| crystal | space group | system | functional | shortest Nb–O bond length, q = +1 [Å] | off-center displacement of Nb (charge state +1) [Å] | shortest Nb–O bond length, q = 0 [Å] | off-center displacement of Nb (charge state 0) [Å] | shortest Nb–O bond length, q = -1 [Å] | off-center displacement of Nb (charge state -1) [Å] |
|---|---|---|---|---|---|---|---|---|---|
| Si₂ON₂ | Cmc2₁, orthorhombic | niobium atom occupying a silicon lattice site (Nb_{Si}) | DD-RSH-CAM | 1.82 | 0.11 | 1.86 | 0.20 | 1.91 | 0.30 |